Calculated properties

- CsPbP [#186], temperature: 600, bands: hse06, carriers: holes, doping: 19: derived from strained cells' stresses (r2SCAN+rVV10) longitudinal sound velocity 2.8 km/s